Simulation summary

Cd5Pb3S2Se2Te4 (space group Fmmm) | PET-OMAD-S (machine-learned potential) | maximum zone-centre vibrational frequency of the computational cell 234.2 cm⁻¹
O6 Pd2 Se1 Te1 (space group Cm, #8) | r2SCAN+rVV10 | maximum zone-centre vibrational frequency of the computational cell 792.0 cm⁻¹